Simulation summary

N-site-doped GaN (P63mc, [Cl]/([Cl]+[N]) = 2.78%, N_Cl = 1.2×10²¹ cm⁻³), neutral dopants on a regular lattice, r2SCAN cell of the dopant-free crystal, SOC off; TASK on r2SCAN geometries (remark: the same calculation in HSE06 missed its lab check); optical bandgap increase with E$_F$ raised rigidly in the undoped host bands to give the same electron count 2.112 eV; electron optical mass (pristine host, rigid-band model, same carrier concentration) 0.574 m0; unscreened ħω_p (undoped host, rigid bands, same electron concentration) 2.42 eV
amorphous oxide with a metal composition of In:Ga:Zn = 5:1:6, O atom (bonded to 1 In and 3 Zn at 1.95 to 2.14 Å), quenched structure 5, no defects; HSE06 on r2SCAN geometries (remark: such values missed their lab check; a learned potential made the glass); NQCC C_Q for ¹⁷O -2.08 MHz
NH$_3$* → NH$_2$* + H* step on rhodium(111) carrying 2.5 preadsorbed N,N'-dimethylacetamidinate (Me-amd) ligands per nm², 1.57 nm² cell, Me-amd: N,N'-dimethylacetamidinate; rev-vdW-DF2 (remark: not checked against measurements); energy change of the surface reaction, each species adsorbed on its own -0.02 eV
N diffusion along the coincidence interface of Cu(111) with Ti-terminated TiN(111), matched at 4:3 surface cells, rotated by 30°, TiN strained by -2.4% and -2.4%; DFT (r2SCAN) (remark: this method missed its lab check; an idealized interface); interstitial N E$_m$ ∥ [$\bar{1}$01] 0.84 eV; interstitial N E$_m$ ∥ [1$\bar{2}$1] 0.84 eV
(Bi, Sc) co-substituted perovskite BaTiO$_3$ (1 Bi on Ba sites and 1 Sc on Ti sites per 8 formula units), stress-free crystal modeled by one SQS with R3m symmetry, pseudocubic lattice constants a ≤ b ≤ c; PBEsol on r2SCAN+rVV10 geometries (remark: not checked against measurements); mean Born effective charge Z*$_{aa}$ of Ti 5.87 e; mean Born effective charge Z*$_{bb}$ of Ti 5.87 e; average Born effective charge of Ti along the c axis 5.87 e; mean Born effective charge Z*$_{aa}$ of Sc 4.69 e; mean Born effective charge Z*$_{bb}$ of Sc 4.69 e; average Born effective charge of Sc along the c axis 4.69 e
gaseous GaH2(OSiMe3), name: dihydrido(trimethylsiloxo)gallium; G0W0@ωB97X-D3(BJ)//ωB97X-D3(BJ) (remark: not checked against measurements); IE of occupied level 2, numbered from the top with degenerate levels merged 11.3 eV; IE of occupied level 3, numbered from the top with degenerate levels merged 12.1 eV; IE of occupied level 4, numbered from the top with degenerate levels merged 12.6 eV; IE of occupied level 5, numbered from the top with degenerate levels merged 13.5 eV; IE of occupied level 6, numbered from the top with degenerate levels merged 13.9 eV; IE of occupied level 7, numbered from the top with degenerate levels merged 14.4 eV
theta-Al$_2$O$_3$, Hf$_\text{Al}$-Vac$_\text{O}$, charge 0, spin 1/2, on the Al site with 6 O at a mean 1.93 Å and the O site with 3 Al at a mean 1.79 Å, about Cs symmetry, nucleus: Al with 3 O at 1.78 to 1.83 Å, 2.86 Å from the atom with the most spin, mean of 2 alike; hybrid DFT (HSE06); quadrupole coupling constant C$_Q$(²⁷Al) 5.85 MHz; nuclear quadrupole coupling asymmetry η 0.84; ∫(ρ↑ − ρ↓) dV over the atom's Voronoi cell 0.133 electrons; l = 0 projected spin population in the atom's PAW sphere 0.022 electrons; p-projected spin magnetization within the atom's PAW sphere 0.026 electrons; atomic d spin population ρ$_d$ (PAW sphere) 0.006 electrons
cubic HfN (space group Fm$\bar{3}$m, No. 225), Os diffusing by the vacancy mechanism, N-substitutional, in a pair with V_N, rich limits at Δμ$_i$ = 0 or zero vacancy formation energy, whichever is reached first, without other compounds; optB86b-vdW on r2SCAN geometries (remark: the same calculation in r2SCAN missed its lab check; diffusion in real samples may be far faster); E$_a$ for diffusion, equilibrium c$_v$, Hf-rich 3.17 eV; E$_a$ for diffusion, equilibrium c$_v$, N-rich 4.83 eV